{"formula": "AcHSe", "sg": "#194", "xc": "r2SCAN shifted to the HSE06 gap", "onset of direct absorption at 1 per μm [eV]": 3.82, "theoretical onset above band gap [eV]": 0.55, "onset of direct absorption at 10 per μm [eV]": 4.06, "direct absorption at 589 nm [per μm]": 0.00, "efficiency of an ideal solar cell 0.5 μm thick by direct absorption [%]": 0.6}
{"formula": "KNa2SbF6", "sg": "#146", "xc": "r2SCAN shifted to the HSE06 gap", "onset of direct absorption at 1 per μm [eV]": 5.99, "theoretical onset above band gap [eV]": 0.06, "onset of direct absorption at 10 per μm [eV]": 6.16, "direct absorption at 589 nm [per μm]": 0.00, "efficiency of an ideal solar cell 0.5 μm thick by direct absorption [%]": 0.0}